Simulation summary

[EAM (force field)] FePd2Ni [P4/mmm, #123]: compression modulus = 168 GPa
[PBEsol] BaC2 [C2/c, #15]: compression modulus = 44 GPa